{"compound": "ordered Ga0.25Al0.75As0.5Sb0.5", "space_group": "P-4m2", "method": "LDA", "mh* (harmonic average over directions) [mₑ]": 0.139}
{"compound": "Ba2Zn2Sb2O", "space_group": "P63/mmc", "method": "AM05", "mh* (harmonic average over directions) [mₑ]": 0.108}
{"compound": "In2Al2As3Sb", "space_group": "Pmm2", "method": "r2SCAN", "mh* (harmonic average over directions) [mₑ]": 0.150}
{"compound": "Li2SnMg2Te4", "space_group": "C2/m", "method": "r2SCAN", "mh* (harmonic average over directions) [mₑ]": 0.525}
{"compound": "CaZn2PI3", "space_group": "Pm", "method": "r2SCAN", "mh* (harmonic average over directions) [mₑ]": 0.876}
{"compound": "Mg2LuNbO6", "space_group": "R3", "method": "WC", "remark": "doubtful", "mh* (harmonic average over directions) [mₑ]": 1.880}
{"compound": "Te4AsP3I4", "space_group": "P3m1", "method": "rVV10", "mh* (harmonic average over directions) [mₑ]": 0.367, "Hill shear modulus [GPa]": 16.78, "modulus of elasticity (Hill average) [GPa]": 42.37, "C11 [GPa]": 69.26, "C12 [GPa]": 20.09, "C13 [GPa]": 16.40}
{"compound": "XeBr2", "space_group": "I4/mmm", "method": "rVV10", "remark": "doubtful", "mh* (harmonic average over directions) [mₑ]": 2.655}
{"compound": "ordered GaSBr0.5I0.5", "space_group": "Pmm2", "method": "r2SCAN+D3(BJ)", "remark": "doubtful", "mh* (harmonic average over directions) [mₑ]": 0.471}
{"compound": "RaGaO6I", "space_group": "P312", "method": "MGGAC", "mh* (harmonic average over directions) [mₑ]": 2.264}
{"compound": "CsHSe", "space_group": "P21/m", "method": "PBEsol", "mh* (harmonic average over directions) [mₑ]": 0.848}
{"compound": "CsTl2InBr4", "space_group": "P2/m", "method": "r2SCAN", "remark": "doubtful", "mh* (harmonic average over directions) [mₑ]": 0.456}
{"compound": "ZnBe4SSe4", "space_group": "I-4m2", "method": "r2SCAN", "mh* (harmonic average over directions) [mₑ]": 0.446}
{"compound": "ordered MgAu2Se2.5S1.5", "space_group": "P1", "method": "r2SCAN", "remark": "doubtful", "mh* (harmonic average over directions) [mₑ]": 0.911}
{"compound": "MgZn4SSe4", "space_group": "I-4m2", "method": "r2SCAN", "mh* (harmonic average over directions) [mₑ]": 0.365}
{"compound": "Na2PbBr4", "space_group": "Cmmm", "method": "TASK", "remark": "doubtful", "mh* (harmonic average over directions) [mₑ]": 1.548}
{"compound": "Ca2PI", "space_group": "P-3m1", "method": "r2SCAN", "mh* (harmonic average over directions) [mₑ]": 0.875}
{"compound": "Bi3AsSe3Te3", "space_group": "R3m", "method": "r2SCAN+D3(BJ)", "mh* (harmonic average over directions) [mₑ]": 0.253}
{"compound": "KTlSSe", "space_group": "I212121", "method": "r2SCAN", "mh* (harmonic average over directions) [mₑ]": 0.643}
{"compound": "K2NaLiZn2Te4", "space_group": "C222", "method": "r2SCAN+D3(BJ)-ATM", "remark": "doubtful", "mh* (harmonic average over directions) [mₑ]": 0.636}
{"compound": "In2GaAl3N6", "space_group": "P3m1", "method": "SOGGA", "mh* (harmonic average over directions) [mₑ]": 0.621}
{"compound": "CaLa2Se4", "space_group": "Fd-3m", "method": "r2SCAN", "remark": "doubtful", "mh* (harmonic average over directions) [mₑ]": 1.014}
{"compound": "InSe3", "space_group": "P1", "method": "HSE06+D3(BJ)", "remark": "doubtful", "mh* (harmonic average over directions) [mₑ]": 1.024}
{"compound": "CaMg2Se3", "space_group": "Immm", "method": "r2SCAN", "mh* (harmonic average over directions) [mₑ]": 0.444}